Simulation summary

We ran r2SCAN+rVV10 on LiCaBrCl$_2$ in P2$_1$/m, no. 11 and found that its formation enthalpy is -2.3 eV per atom.
When Ni$_4$CuSn in C2/m, no. 12 is calculated with DFT-r2SCAN, the shortest Ni–Ni distance is 2.47 Å, the nearest-neighbour bond length d(Ni–Cu) is 2.51 Å and the nearest-neighbour bond length d(Ni–Sn) is 2.57 Å.